Simulation summary

initially bare Al(110), then modified (added O: 6.7 per nm²), recoil ejection of Al from the surface, kick along the outward normal to the Al atom, which has 7 Al-Al and 4 Al-O bonds to the surface and lies 1.75 Å below the highest atom, 0.90 nm² cell at 0 K, one trajectory after a recoil of 8.683 eV by r²SCAN molecular dynamics => restoring force on Al at 6.97 fs 2.65 eV/Å, restoring force on Al at 14.47 fs 2.65 eV/Å, restoring force on Al at 21.32 fs 3.41 eV/Å, restoring force on Al at 30.89 fs 2.01 eV/Å, restoring force on Al at 41.97 fs 1.53 eV/Å, restoring force on Al at 52.51 fs 1.29 eV/Å